[GFN1-xTB (tight binding)] PtNb2S6 (C2/m, #12), +2.4% equibiaxial strain in (001), other strain components zero: electronic DOS in a window of about ±0.2 eV centered on the Fermi energy = 0.237 states/eV per atom
[PBEsol] TiRuRhAl (F-43m): electronic DOS in a window of about ±0.2 eV centered on the Fermi energy = 0.070 states/eV per atom, Voigt–Reuss–Hill shear modulus = 128.3 GPa, E_VRH = 324.1 GPa, C11 = 411.9 GPa, C12 = 136.1 GPa, C44 = 122.3 GPa
[r²SCAN] Nb5Mo3 (P4/mmm, #123), at p = 10 GPa (remark: doubtful: the k-mesh, or the interpolation on it, may be too coarse): electronic DOS in a window of about ±0.2 eV centered on the Fermi energy = 0.732 states/eV per atom
[r²SCAN] HfIr5Sn4 (P4/mmm, #123), same cell size and shape as HfIr5Al4: electronic DOS in a window of about ±0.2 eV centered on the Fermi energy = 0.741 states/eV per atom
[PBEsol] L10 VRh: electronic DOS in a window of about ±0.2 eV centered on the Fermi energy = 1.074 states/eV per atom, mean Fermi speed = 4.438 10⁵ m/s
[PBEsol] ScTa5 (P-62m, #189), at p = 1 GPa: electronic DOS in a window of about ±0.2 eV centered on the Fermi energy = 1.278 states/eV per atom, enthalpy relative to the Cm phase = 66.12 meV per atom
[TM] HfZr2N (Immm, #71): electronic DOS in a window of about ±0.2 eV centered on the Fermi energy = 0.533 states/eV per atom, mean Fermi speed = 3.770 10⁵ m/s
[optPBE-vdW] Fe3CoPt2Ni2 (Pmmm, #47): electronic DOS in a window of about ±0.2 eV centered on the Fermi energy = 0.760 states/eV per atom, spin polarisation near the Fermi level = -38.25 %, highest spin moment of any atom = 2.774 μB
[PBEsol] PbGe4 (R-3m, #166), same cell size and shape as SnGe4: electronic DOS in a window of about ±0.2 eV centered on the Fermi energy = 0.253 states/eV per atom
[PBEsol+D3(BJ)] Ag2In2GaSn3 (C222, #21), +1% equibiaxial strain in (100) (remark: doubtful): electronic DOS in a window of about ±0.2 eV centered on the Fermi energy = 0.344 states/eV per atom
[TPSS] RaN2 (C2/c), -1.5% biaxial strain in the (010) plane: electronic DOS in a window of about ±0.2 eV centered on the Fermi energy = 0.572 states/eV per atom
[HSE06] NaCl-type CdTe, -0.75% equibiaxial strain in (111): electronic DOS in a window of about ±0.2 eV centered on the Fermi energy = 0.321 states/eV per atom, mean Fermi speed = 5.266 10⁵ m/s, E_strained − E_unstrained = 0.326 meV per atom, ⟨σ_∥⟩ (tension positive) = -0.572 GPa
[r2SCAN-L] TiAgF6 (Fm-3m, #225): electronic DOS in a window of about ±0.2 eV centered on the Fermi energy = 0.690 states/eV per atom
[r2SCAN-L] MnNi5Cu2 (I4/mmm, #139): electronic DOS in a window of about ±0.2 eV centered on the Fermi energy = 0.703 states/eV per atom, spin polarisation near the Fermi level = -29.96 %, highest spin moment of any atom = 3.340 μB
[r²SCAN] EuCuBi (P63/mmc, #194) (remark: doubtful: the average over energy may be far from the value at the Fermi level itself, and can even change the other way): electronic DOS in a window of about ±0.2 eV centered on the Fermi energy = 0.728 states/eV per atom, spin polarisation near the Fermi level = 98.39 %
[r²SCAN] Ge3Si4C3 (R3m, #160), at p = 4.5 GPa: electronic DOS in a window of about ±0.2 eV centered on the Fermi energy = 0.139 states/eV per atom